Computed values

[transition-state theory on HSE06-D3(BJ)//r2SCAN+rVV10] amorphous Ta2O5 surface bearing 4.7 OH groups per nm², MoF6 adsorbed, in-plane cell area 1.27 nm² (remark: not checked against measurements; includes a surface proton's move; one patch of a glass that a learned potential made; the slab has a lower form): activation energy of non-dissociative desorption at 250 °C (Arrhenius) = 1.49 eV, log10 of the molecular desorption rate constant in s⁻¹ at 150 °C = 0.1, log10 of the molecular desorption rate constant in s⁻¹ at 250 °C = 3.6, log10 of the molecular desorption rate constant in s⁻¹ at 350 °C = 5.9, log10 of the molecular desorption rate constant in s⁻¹ at 450 °C = 7.5
[HSE06//r2SCAN+rVV10] isolated copper atom adsorbed on pristine monoclinic HfO2(-111) (remark: the same calculation in r2SCAN+rVV10 missed its lab check on barriers): lowest hopping diffusion barrier = 0.672 eV